DFT results

RbK2CeBr6 [No. 14] was studied in r2SCAN+U, where its occupation n_4p per Rb atom equals 6.0, its occupied Rb 4p band center relative to the valence band maximum equals -10.36 eV, its occupation n_3p per K atom equals 6.0, its occupied K 3p band center relative to the valence band maximum equals -13.30 eV, its occupation n_5d per Ce atom equals 1.6 and its occupation n_4f per Ce atom equals 1.2. Within r2SCAN, Zr$_{6}$Au$_{5}$In [Immm] is found to have an occupation n_4d per Zr atom of 3.1, a centre of gravity of the occupied Zr 4d states with respect to the Fermi energy of -2.02 eV, an occupation n_5d per Au atom of 9.5, a centre of gravity of the occupied Au 5d states with respect to the Fermi energy of -5.10 eV, an occupation n_5s per In atom of 1.2 and a centre of gravity of the occupied In 5s states with respect to the Fermi energy of -6.21 eV. Within r2SCAN+rVV10, CsTeSe3 [P21/c] is found to have an occupation n_5p per Cs atom of 6.0, an occupied Cs 5p band center relative to the valence band maximum of -8.71 eV, an occupation n_5s per Te atom of 1.9, an occupied Te 5s band center relative to the valence band maximum of -11.15 eV, an occupation n_5p per Te atom of 3.8 and an occupied Te 5p band center relative to the valence band maximum of -3.23 eV. Within r2SCAN, LaIr$_{2}$SnAs [P4/nmm] is found to have an occupation n_4p per As atom of 3.4 and a centre of gravity of the occupied As 4p states with respect to the Fermi energy of -4.41 eV. TbMn$_{2}$Si$_{2}$ [I4/mmm] was studied in r2SCAN, where its occupation n_5d per Tb atom equals 2.4, its centre of gravity of the occupied Tb 5d states with respect to the Fermi energy equals -2.64 eV, its occupation n_3d per Mn atom equals 5.7, its centre of gravity of the occupied Mn 3d states with respect to the Fermi energy equals -2.65 eV, its occupation n_3p per Si atom equals 3.2 and its centre of gravity of the occupied Si 3p states with respect to the Fermi energy equals -3.27 eV. SrZnIn$_{3}$ [I4mm] was studied in r2SCAN, where its occupation n_3d per Zn atom equals 10, its centre of gravity of the occupied Zn 3d states with respect to the Fermi energy equals -7.65 eV, its occupation n_5s per In atom equals 1.3, its centre of gravity of the occupied In 5s states with respect to the Fermi energy equals -5.59 eV, its occupation n_5p per In atom equals 2.5 and its centre of gravity of the occupied In 5p states with respect to the Fermi energy equals -2.85 eV. Within r2SCAN, WCoP [Pnma] is found to have an occupation n_5d per W atom of 5.2, a centre of gravity of the occupied W 5d states with respect to the Fermi energy of -3.55 eV, an occupation n_3d per Co atom of 8.0, a centre of gravity of the occupied Co 3d states with respect to the Fermi energy of -2.57 eV, an occupation n_3p per P atom of 3.6 and a centre of gravity of the occupied P 3p states with respect to the Fermi energy of -6.32 eV. Within r2SCAN, Na$_{2}$ZnRh$_{2}$O$_{6}$ [C2/m] is found to have an occupation n_3d per Zn atom of 9.9, an occupied Zn 3d band center relative to the valence band maximum of -5.32 eV, an occupation n_4d per Rh atom of 7.0, an occupied Rh 4d band center relative to the valence band maximum of -3.24 eV, an occupation n_2p per O atom of 5.0 and an occupied O 2p band center relative to the valence band maximum of -3.70 eV. Within r2SCAN, La$_{3}$PtSi$_{2}$ [Pnma] is found to have an occupation n_5d per La atom of 2.1, a centre of gravity of the occupied La 5d states with respect to the Fermi energy of -2.09 eV, an occupation n_4f per La atom of 0.2, a centre of gravity of the occupied La 4f states with respect to the Fermi energy of -1.63 eV, an occupation n_5d per Pt atom of 8.8 and a centre of gravity of the occupied Pt 5d states with respect to the Fermi energy of -3.82 eV. La$_{5}$YSe$_{6}$ [C2/m] was studied in r2SCAN+rVV10, where its occupation n_5d per La atom equals 2.2, its occupation n_4f per La atom equals 0.2, its centre of gravity of the occupied La 4f states with respect to the Fermi energy equals -2.26 eV, its occupation n_4d per Y atom equals 2.0, its occupation n_4p per Se atom equals 4.5 and its centre of gravity of the occupied Se 4p states with respect to the Fermi energy equals -4.58 eV. C$_{11}$H$_{12}$F$_{3}$NO$_{2}$ [P2$_{1}$] was studied in r2SCAN+rVV10, where its occupation n_2p per C atom equals 2.7, its occupied C 2p band center relative to the valence band maximum equals -4.75 eV, its occupation n_1s per H atom equals 0.7, its occupied H 1s band center relative to the valence band maximum equals -5.47 eV, its occupation n_2p per O atom equals 4.7 and its occupied O 2p band center relative to the valence band maximum equals -3.64 eV. Within r2SCAN, Y2RuCuC [No. 123] is found to have an occupation n_4d per Y atom of 2.0, a centre of gravity of the occupied Y 4d states with respect to the Fermi energy of -2.11 eV, an occupation n_4d per Ru atom of 7.2, a centre of gravity of the occupied Ru 4d states with respect to the Fermi energy of -2.37 eV, an occupation n_3d per Cu atom of 9.7 and a centre of gravity of the occupied Cu 3d states with respect to the Fermi energy of -2.57 eV. Within r2SCAN, Ba$_{2}$Au$_{5}$Ga$_{3}$ [Ibam] is found to have an occupation n_5p per Ba atom of 6.0, a centre of gravity of the occupied Ba 5p states with respect to the Fermi energy of -13.73 eV, an occupation n_5d per Au atom of 9.7, a centre of gravity of the occupied Au 5d states with respect to the Fermi energy of -4.77 eV, an occupation n_4s per Ga atom of 1.5 and a centre of gravity of the occupied Ga 4s states with respect to the Fermi energy of -6.28 eV. Bi$_{2}$MnRuO$_{8}$ [Cmmm] was studied in r2SCAN+U, where its occupation n_6s per Bi atom equals 1.3, its centre of gravity of the occupied Bi 6s states with respect to the Fermi energy equals -9.68 eV, its occupation n_6p per Bi atom equals 1.1, its centre of gravity of the occupied Bi 6p states with respect to the Fermi energy equals -5.63 eV, its occupation n_3d per Mn atom equals 4.9 and its centre of gravity of the occupied Mn 3d states with respect to the Fermi energy equals -3.97 eV. MnRh$_{4}$CuAl$_{2}$ [P4/mmm] was studied in r2SCAN, where its occupation n_3p per Al atom equals 2.2 and its centre of gravity of the occupied Al 3p states with respect to the Fermi energy equals -3.76 eV. Y$_{6}$BiO$_{12}$ [R$\bar{3}$] was studied in r2SCAN, where its occupation n_2p per O atom equals 4.9 and its occupied O 2p band center relative to the valence band maximum equals -1.64 eV. Within r2SCAN, Sc5Al2Bi2 [Cmce] is found to have an occupation n_6p per Bi atom of 4.0 and a centre of gravity of the occupied Bi 6p states with respect to the Fermi energy of -2.69 eV. Within r2SCAN, Y$_{2}$HfIr$_{4}$Ga$_{3}$ [P$\bar{4}$m2] is found to have an occupation n_4d per Y atom of 1.8, a centre of gravity of the occupied Y 4d states with respect to the Fermi energy of -2.78 eV, an occupation n_5d per Hf atom of 2.9, a centre of gravity of the occupied Hf 5d states with respect to the Fermi energy of -2.90 eV, an occupation n_5d per Ir atom of 8.1 and a centre of gravity of the occupied Ir 5d states with respect to the Fermi energy of -2.74 eV. Within r2SCAN, LaYCo$_{2}$Si$_{4}$ [Pm] is found to have an occupation n_3d per Co atom of 8.0, a centre of gravity of the occupied Co 3d states with respect to the Fermi energy of -2.09 eV, an occupation n_3p per Si atom of 2.9 and a centre of gravity of the occupied Si 3p states with respect to the Fermi energy of -3.59 eV. Within r2SCAN, La$_{5}$Sn$_{3}$S [P6$_{3}$/mcm] is found to have an occupation n_5d per La atom of 2.0, a centre of gravity of the occupied La 5d states with respect to the Fermi energy of -2.05 eV, an occupation n_4f per La atom of 0.1, a centre of gravity of the occupied La 4f states with respect to the Fermi energy of -1.52 eV, an occupation n_5s per Sn atom of 1.4 and a centre of gravity of the occupied Sn 5s states with respect to the Fermi energy of -6.89 eV. Cu$_{2}$FeGeSe$_{4}$ [I$\bar{4}$2m] was studied in r2SCAN, where its occupation n_4p per Ge atom equals 2.2, its occupation n_4p per Se atom equals 4.7 and its occupied Se 4p band center relative to the valence band maximum equals -3.79 eV. Within r2SCAN, CaPb$_{2}$UO$_{6}$ [P2$_{1}$/c] is found to have an occupation n_6s per Pb atom of 1.8, an occupied Pb 6s band center relative to the valence band maximum of -5.60 eV, an occupation n_6p per Pb atom of 0.9, an occupied Pb 6p band center relative to the valence band maximum of -2.92 eV, an occupation n_6d per U atom of 1.7 and an occupied U 6d band center relative to the valence band maximum of -3.69 eV. LaNb8O14 [Pbam] was studied in r2SCAN, where its occupation n_5d per La atom equals 1.0, its centre of gravity of the occupied La 5d states with respect to the Fermi energy equals -6.32 eV, its occupation n_4f per La atom equals 0.2, its centre of gravity of the occupied La 4f states with respect to the Fermi energy equals -4.58 eV, its occupation n_4d per Nb atom equals 3.2 and its centre of gravity of the occupied Nb 4d states with respect to the Fermi energy equals -4.36 eV. Within r2SCAN+rVV10, Am$_{2}$AtBr$_{3}$ [P6$_{3}$mc] is found to have an occupation n_6d per Am atom of 1.3, an occupation n_5f per Am atom of 7.0, an occupied Am 5f band center relative to the valence band maximum of -0.39 eV, an occupation n_6p per At atom of 5.1, an occupied At 6p band center relative to the valence band maximum of -3.41 eV and an occupation n_4p per Br atom of 5.3.